First-principles data

formula & space group & system & method & remark & result \\
\hline
amorphous Si$_2$N$_2$O with NH$_2$, OH and NH surface densities of 1.7, 3.4 and 3.4 nm⁻², respectively & - & etch step (*N)(*O)2Si(NH2) + HF(g) + H2O(g) → (*N)(*O)SiF(NH2) + *OH + H2O(g) (HF breaking the Si-O back bond, with H2O as the proton's relay), attack on the 1.63 Å bond of the Si with pre-reaction bonds to O (1.63, 1.64 Å) and N (1.71, 1.72 Å), in a cell of 1.18 nm² & transition-state theory on RPBE//r2SCAN+rVV10 & r2SCAN+rVV10 missed its lab check on barriers; a higher saddle may lie on the way; a lower path may exist; its edge-sharing tetrahedra may be unusually reactive; one patch of a glass that a learned potential made; one site of one small amorphous model; the surface is metastable, as it has a lower form & decadic logarithm of the barrier-crossing rate constant in s⁻¹ from the adsorbed state at 25 °C -10.2; decadic logarithm of the barrier-crossing rate constant in s⁻¹ from the adsorbed state at 250 °C -0.7; decadic logarithm of the barrier-crossing rate constant in s⁻¹ from the adsorbed state at 600 °C 4.4 \\
Q³ α-cristobalite SiO$_2$(101) surface (4.9 SiOH nm⁻²) & - & band of the bend of CH bonded to two C and Ru (the lower in wavenumber of 2 such; one mode per cell) at the reacting site after the step O-H* + Ru(EtCp)(dmpd) → O-Ru(dmpd)* + EtCpH (dmpd = 2,4-dimethylpentadienyl), supercell cross-section 1.6 nm² & GGA-PBEsol & not checked against measurements; the product may have lower forms & infrared intensity per cell for polarization perpendicular to the surface 3.4 km/mol \\
O dangling bond (backed by one Al) near the interface of amorphous Al$_2$O$_3$ on monolayer MoS$_2$ & - & 0.9 Å into the amorphous Al2O3 from interface 2, total charge 0, reaction: O-H → bare O + H on a nearby anion & HSE06+D3(BJ) + transition-state theory with a kT/h prefactor & one path at one site in one model; the atom ends bonded to another, not bare; a route with other bond changes is lower; not checked against measurements & log10 of the ZPE-corrected reverse rate constant in s⁻¹ at 125 °C 9.8; log10 of the ZPE-corrected reverse rate constant in s⁻¹ at 400 °C 11.3 \\
bare Pt(111) & - & ordered monolayer of the phosphonic acid C6H7O3P (R-PO(OH)2 → RPO3* + H2, R = phenyl), 5 molecules per nm², 2 per cell & r2SCAN+rVV10 on rev-vdW-DF2 geometries & this kind of calculation missed its lab check; such changes were mostly too negative & WF shift vs. uncoated substrate -1.82 eV \\
Rh(acac)(CO)$_2$ coadsorbed with preadsorbed H (11.2 per nm²) on Rh(211) & - & 1.78 nm² cell, acac: acetylacetonate & RPBE//rev-vdW-DF2 & the same calculation in rev-vdW-DF2 missed its lab check on clean surfaces; an adsorbed state may be short-lived & E$_{ads}$ − E$_{ads}$(clean surface), positive if weaker 1.34 eV \\
elementary step SiBr$_3$Cl* → SiBr$_3$* + Cl* on the Si-terminated (210) surface of HfSi (cell with b < c < a) & - & - & optB88-vdW//rev-vdW-DF2 & the same calculation in rev-vdW-DF2 missed its lab check; the path may rise further; only an estimate, as no saddle converged; further bonds break past the saddle & E$_{TS}$ − E$_{IS}$, with the adsorbed reactant as initial state 0.00 eV; transition-state energy referenced to the vapor-phase reactant -0.96 eV \\
nickel & Fm$\bar{3}$m, cubic & migration of the Br interstitial, ferromagnetic, highest transition state on the 3D diffusion path, Br with 4 Ni neighbors & RPBE & rough, from a coarse k-mesh & relaxation volume 29.7 Å3 \\
CaF2 & Fm-3m & interstitial Br, in the lowest form on its migration path & r²SCAN & not checked against measurements & relaxation volume ΔV$_{rel}$ of the +1 charge state, Fermi energy at the valence band edge 33.7 Å3; V$_{rel}$ (q = +1, E$_F$ = CBM) 44.5 Å3 \\
cleavage of the Si-N bond in Si(NH$_2$)$_3$-NH$_2$ (a Si3N4 model cluster) by aqueous F⁻ & - & with 1 more explicit water and 1 M etchant, adduct-forming associative path & PBE0-D3(BJ)/SMD//B3LYP-D4 & this method missed its lab check; the change with temperature is unreliable; with so few waters the barrier may be far off; ωB97M-V's Si-N barriers are far below those from measured etch rates & log10 k (Eyring, per bond, k in s⁻¹, 80 °C, 1 M etchant) 2.3 \\
tantalum hemicarbide & P$\bar{3}$m1, trigonal & vacancy-mediated migration of K, substitutional on the Ta site, paired with V_Ta & PBEsol on r2SCAN geometries & not checked against measurements; activation energies built on it missed their lab check & migration barrier within the (001) plane 4.92 eV; upper-bound activation energy for migration in three dimensions 7.38 eV; maximum saddle-point energy of the dopant-moving jumps, with the lowest dopant–vacancy pair as zero 2.76 eV \\
amorphous Ga$_2$O$_3$ & - & Ga atom (bonded to 4 O; 3.07 Å from the defect) at an O vacancy (charge 0; the missing O was bonded to 3 Ga; nearest metals Ga at 1.7 Å, Ga at 1.7 Å, Ga at 2.1 Å, Ga at 3.1 Å and Ga at 3.2 Å) & LAK on r2SCAN geometries & such values missed their lab check; a learned potential made the glass; the sign means little, as η is near 1 & ⁷¹Ga quadrupole coupling C_Q (eQV_zz/h) 20.9 MHz \\
Si(100)-(2×1) with one OH and one H coadsorbed on each dimer in a non-alternating arrangement along the row & - & O atom (in O2S; bonded to S, and to Si of the surface; one of 2 alike) of reacted SO2 (inserted into a surface Si-Si bond), surface concentration Γ = 0.85 nm⁻² & r2SCAN ΔSCF on r2SCAN+rVV10 geometries & its lab check passed, but had no case like this; the surface is metastable, as it has a lower form; other products may be lower & O 1s binding energy (referenced to the vacuum level of the adsorbate-free surface, calibrated to one measured line) 536.64 eV \\
wurtzite AlN & P63mc & O on N's site next to Zr on Al's site, charge 0, spin 1, about Cs symmetry, nucleus: Al with 1 O at 1.82 Å and 3 N at 1.85 to 1.88 Å, 3.21 Å from the atom with the most spin, mean of 2 alike & HSE & the ground state is unsure; the isotropic part lacks core polarization & smallest-magnitude principal value of the ²⁷Al hyperfine tensor 4.27 MHz; ²⁷Al principal hyperfine constant A$_{ii}$ (middle in magnitude) 4.99 MHz; principal ²⁷Al hyperfine coupling of largest magnitude 6.11 MHz \\
wurtzite gallium nitride & P6$_3$mc, hexagonal & B–O complex (B$_{Ga}$–O$_{N}$), charge +1, Cs symmetry, local vibrational mode: the 2nd highest of 10 & r²SCAN & - & proportion of the vibrational mode's kinetic energy localised on the boron of the defect 0.67; mode kinetic energy fraction on N at 1.54 Å from the defect's B 0.11; fractional contribution to the mode's kinetic energy from the larger contributor of 2 nitrogen atoms 1.53 Å from the defect's boron 0.08; fraction of the mode's kinetic energy on an N atom 1.53 Å from the defect's B (smaller fraction of 2 such atoms) 0.08; tilt of the defect B atom's oscillation direction away from the c-axis 19 deg \\
amorphous In$_2$O$_3$ & - & In atom (bonded to 6 O; 3.53 Å from the defect) at an O vacancy (charge 0; the missing O was bonded to 4 In; nearest metals In at 2.0 Å, In at 2.2 Å, In at 2.5 Å, In at 2.5 Å and In at 3.4 Å) & r²SCAN & not checked against measurements; a learned potential made the glass; it may ionize in a larger cell; with the core hole its sign may differ & ΔE$_B$(In 1s, initial state) with respect to the pristine-film In average -0.01 eV; ΔE$_B$(In 1s, initial state) with respect to the same site in the defect-free cell -0.04 eV \\
the reaction SiF* + H* → HF* + Si* on Co/Si-terminated CoSi2(110) & - & - & rev-vdW-DF2 & this method missed its lab check & E$_{TS}$ − E$_{IS}$, with the reactants adsorbed separately as the initial state 2.30 eV \\
F on O's site in amorphous In-Ga-Zn oxide (In:Ga:Zn = 3:2:1) & - & at an O site originally bonded to Ga at 1.98 Å, Ga at 2.11 Å, In at 2.12 Å, In at 2.19 Å & HSE & a learned potential made the glass; not checked against measurements; one site in one model & Fermi level, counted upwards from the conduction band minimum, at which the ion takes two electrons and parts into a neutral O vacancy and a distant ion (charge +1) 0.58 eV \\
monoclinic zirconium dioxide & P2$_1$/c, monoclinic & Cl–Ga complex (Cl$_{O}$–Ga$_{Zr}$), charge state -1, total spin 1/2, O site with CN = 3 (avg. O–Zr 2.09 Å), point group ≈ C1 & DD-PBE0 on HSE06 geometries & this charge is never the stable one & net spin magnetization summed over all Cl sites 0.01 electrons; net spin magnetization summed over all Ga sites 0.00 electrons; net spin magnetization summed over all O sites 0.29 electrons; net spin magnetization summed over all Zr sites 0.70 electrons \\
polar orthorhombic (Pca21) ZrO2 with In on 6.25% of the cation sites and compensating vacancies on 1.56% of the O sites & - & (001) film at -2% biaxial strain, one quasi-random Zr30In2O63 cell, lowest unconstrained path found for polarization reversal in 32 formula units & HSE06 on r2SCAN+rVV10 geometries & not checked against measurements & ferroelectric switching energy barrier 27.3 meV per formula unit \\
CuAu-I ordered In$_{0.5}$Ga$_{0.5}$As & - & Si–vacancy complex (Si$_{In}$–v$_{In}$), In and Ga in alternate (001) planes (the real alloy is mostly random), charge -2, atom: As with 2 Ga at 2.45 Å and 1 In at 2.61 Å, 2.2 Å from the defect & HSE06 ΔSCF on r2SCAN geometries & such values missed their lab check; one k-point can split like atoms by about 0.3 eV & ΔBE(As 3d) vs. defect-free bulk -0.98 eV \\
amorphous InGaZnO4 & - & reaction In-O + NH3 → In-NH2 + H-O of one molecule with one In-O bond, at one 2.12 Å bond picked for a low transition state, with the attacked In bonded to 6 O, and the leaving O to 1 Zn and 2 In at angles of 116° and 138° to the bond & PBE0-D3(BJ) on r2SCAN+rVV10 geometries & a learned potential made the glass & theoretical Γ-point band gap of the cell before the molecule is introduced 3.24 eV; theoretical supercell band gap at Γ with the unreacted molecule nearby 3.47 eV; theoretical supercell bandgap at the Γ point in the transition state 3.22 eV; theoretical zone-centre energy gap of the cell at the product geometry 3.32 eV \\
[Sn(C$_6$H$_4$O$_2$)$_2$]²⁻ anion in water & - & seesaw, singlet, ligand bound by 4 phenolic O; ligand, in any protonation state: catecholate & ωB97M-V/SMD//B3LYP-D4 with 12 explicit outer waters & - & total IAO charge on the outer water molecules -0.58 e \\
amorphous InGaZnO_x (In/Ga/Zn molar ratio 4/2/3) & - & O atom (neighbours Ga at 1.92 Å (which has 4 O), Zn at 1.94 Å (4 O), Ga at 1.98 Å (5 O), In at 2.63 Å (5 O); 3.35 Å from the defect) at an O vacancy (charge 0; the missing O was bonded to 2 In and 1 Ga; nearest metals Ga at 1.4 Å, In at 1.8 Å, In at 2.3 Å, Zn at 2.7 Å and Zn at 3.4 Å) & r2SCAN with a full core hole & such values missed their lab check; a learned potential made the glass & O K-edge NEXAFS onset shift referenced to the same atom without the defect -0.10 eV; centre-of-gravity shift of the O K-edge absorption spectrum with respect to the same atom in the defect-free cell 0.20 eV \\
amorphous InGaZnO_x (In/Ga/Zn molar ratio 1/1/4) & - & O atom (neighbours Ga at 1.91 Å (which has 4 O), Ga at 1.98 Å (4 O), Zn at 2.03 Å (4 O), In at 2.29 Å (5 O); 3.05 Å from the defect) at an O vacancy (charge +2; the missing O was bonded to 2 In and 2 Zn; nearest metals Zn at 2.2 Å, Zn at 2.2 Å, Ga at 2.7 Å, In at 2.8 Å and In at 2.9 Å) & HSE06 on r2SCAN geometries & such values missed their lab check; a learned potential made the glass; the sign means little, as η is near 1 & ¹⁷O C_Q -2.32 MHz; asymmetry η$_Q$ of the quadrupole coupling tensor 0.93 \\
interstitial H near the interfaces of HfO$_2$ on an interfacial SiO$_2$ layer on Si(110) & - & 3.4 Å into the Si from interface 1, the upper (110) face of Si against SiO$_2$, bonded to 2 Si at charge +1, bonded to 1 Si at charge -1 & HSE & one site in one model; its depth differs with its charge & total spin magnetic moment (q = -1) 0.00 Bohr magnetons; distance from the H atom to its nearest bonded neighbor, Si, in the -1 charge state 1.686 Å; intrinsic atomic orbital charge, H atom, q = -1 -0.25 e \\
decomposition of adsorbed CH$_3$C(C)CH to adsorbed CH$_3$CCH and adsorbed atomic carbon on Al/Ru-terminated RuAl(110) & - & - & rev-vdW-DF2 & not checked against measurements & ΔE$_r$ (each adsorbed species calculated separately) -0.61 eV \\
zinc-blende AlAs & F-43m & C on As's site next to Te on As's site, charge 0, Cs symmetry, local vibrational mode: the 11th highest of 13 found about its light atoms, mostly of atoms other than the defect's C, in a phonon gap & r²SCAN & further local modes may be missing & fraction of the mode's kinetic energy on an Al atom 2.03 Å from the defect's C (largest fraction among 3 such atoms) 0.23; KE(Al)/KE(mode) for Al at 2.03 Å from defect C (2nd highest ratio of 3 such atoms) 0.20; proportion of the vibrational mode's kinetic energy localised on the carbon of the defect 0.10; fraction of the mode's kinetic energy on a nearby As atom (larger contribution of 2 such atoms) 0.08; modal KE fraction (nearby As, lower value of 2) 0.07; kinetic energy distribution (KED) fraction for the 3rd most contributing of 3 Al atoms located 2.03 Å from the defect C 0.07 \\
a-Si$_3$N$_4$ (4.3 F nm⁻², 4.3 NH nm⁻²) & - & etch step (*N)2(*NH)SiF + H2O(g) → (*N)(*NH)SiF(OH) + *NH (H2O breaking the Si-N back bond (to *N)), site: Si, initial bonds: F 1.59 Å, N 1.69 Å, N 1.80 Å, N 1.84 Å, bond broken: 1.84 Å, cell area: 1.16 nm² & transition-state theory on HSE06-D3(BJ)//r2SCAN+rVV10 & r2SCAN+rVV10 missed its lab check on barriers; its edge-sharing tetrahedra may be unusually reactive; one patch of a glass that a learned potential made; one site of one small amorphous model; the surface is metastable, as it has a lower form & base-10 logarithm of the reaction rate in s⁻¹ per unoccupied site, starting from the gaseous reactant at 1 Torr and 25 °C -12.8; base-10 logarithm of the reaction rate in s⁻¹ per unoccupied site, starting from the gaseous reactant at 1 Torr and 250 °C -6.6; base-10 logarithm of the reaction rate in s⁻¹ per unoccupied site, starting from the gaseous reactant at 1 Torr and 600 °C -3.2; decadic logarithm of the barrier-crossing rate constant in s⁻¹ from the adsorbed state at 25 °C -11.6; decadic logarithm of the barrier-crossing rate constant in s⁻¹ from the adsorbed state at 250 °C -1.5; decadic logarithm of the barrier-crossing rate constant in s⁻¹ from the adsorbed state at 600 °C 3.8 \\
clean Mo(110) surface & - & C atom (bonded to H and 2 C, and to 2 Mo of the surface; one of 2 alike) of intact adsorbed Ru(acac)3, surface concentration Γ = 0.65 nm⁻² & r2SCAN+rVV10 & partly dissociated, with a bond stretched by over 18%; at best metastable, as a reacted form is lower & bond length d(C-H) 1.09 Å; C-C bond length (min) 1.45 Å; longest C-C bond distance 1.46 Å; minimum adsorbate–substrate bond length d(C–Mo) 2.52 Å; maximum C–Mo bond distance to the substrate 2.55 Å; height z (z = 0 at the top heavy atom of the adsorbate-free surface) 2.2 Å \\
freestanding ZrO$_2$ membrane with (001) faces and 6 cation layers, derived from the monoclinic P21/c polymorph & - & (2×1) slab cell, clean, 1 Ba-for-Zr substitution and 1 V_O per 54 Å² surface unit cell, dopants at the slab centre & PBEsol on r2SCAN+rVV10 geometries & not checked against measurements; the doped film is only metastable & energy of solution per Ba ion, rock-salt BaO taken up, monoclinic ZrO$_2$ given off 1.185 eV per Ba; unsigned change in vacuum-level step relative to the undoped film 0.59 eV \\
bare zinc-blende ZnS(110) & - & O atom (bonded to H and C, and to Zn of the surface; donating an H bond to S) of intact adsorbed EtOH, coverage 0.82 per nm² & HSE06 ΔSCF on r2SCAN+rVV10 geometries & not checked against measurements & O 1s binding energy shift referenced to O bonded to H and C in gaseous ethanol -0.10 eV \\
SiC & F-43m & interstitial H at the perfect screw dislocation, Burgers vector 1/2⟨110⟩, line along ⟨110⟩, core structure: glide set, reconstructed with a double period, one defect per 12.3 Å of line & r²SCAN & this method missed its lab check in Si & binding energy to the dislocation (positive = attractive) at a Fermi level 0.28 eV above the VBM 2.15 eV; binding energy to the dislocation (positive = attractive) at a Fermi level 1.72 eV above the VBM 2.02 eV \\